DFT results

crystal & system & functional & remark & result \\
\hline
reaction of [Co(H$_2$O)$_6$]²⁺ with C$_6$H$_4$O$_2$²⁻ in water to give [Co(C$_6$H$_4$O$_2$)(H$_2$O)$_4$] and 2 H$_2$O & ligand, in any protonation state: catecholate & ωB97M-V/SMD//B3LYP-D4 with 12 explicit outer waters & this method missed its lab check; the method's mean absolute error on like measurements is 1.8 log units & base-10 logarithm of the binding constant K at 25 °C 16.3; standard Gibbs free energy change for the reaction at 25 °C -93.1 kJ/mol \\
bare TiSi$_2$(001) (C54 phase) vs OH-terminated amorphous SiO$_2$ (4.1 groups/nm²) & initial uptake of dichlorobis(cyclopentadienyl)hafnium with no inhibitor, precursor at 10 Pa & transition-state theory on rev-vdW-DF2//r2SCAN+rVV10 (no better than guessing on published processes) & this method missed its lab check on sticking probabilities; first steps on ideal surfaces, not a film's selectivity; one patch of a glass that a learned potential made; the reference surface relaxed to a lower form; the slab has a lower form; this approach missed its lab check on selectivity; uptake on SiO2 may be too low; uptake on TiSi2(001) may be too high & log₁₀(r(TiSi$_2$(001))/r(SiO$_2$)), T = 150 °C 3.9; log₁₀(r(TiSi$_2$(001))/r(SiO$_2$)), T = 250 °C 4.5; log₁₀(r(TiSi$_2$(001))/r(SiO$_2$)), T = 350 °C 4.9 \\
cyclo[C(C(CH3)2)CHCHC(CH2)CHCH] adsorbed on Ru(0001) & - & rev-vdW-DF2 & - & change in zero-point energy upon adsorption -0.08 eV; net Bader charge of the adsorbate -0.64 e; work function shift on adsorption at 1 adsorbate per 1.59 nm² -0.91 eV; wavenumber of the stiffest harmonic adsorbate mode 3085 cm⁻¹ \\
bare (0001) surface of α-Al$_2$O$_3$ & Si atom (in C4H12NSi; bonded to 2 C and N, and to O of the surface) of the adsorbed product of the step SiMe2(NMe2)2 → SiMe2(NMe2)* + NMe2*, coverage 0.73 per nm² & r2SCAN on r2SCAN+rVV10 geometries & the product may have lower forms & ground-state q$_{Bader}$(Si) 2.92 e; Si Bader charge (core-hole state, incl. hole charge) 2.31 e; Bader electrons gained by the adsorbate upon core-hole creation (overestimates the charge transfer) 0.26 \\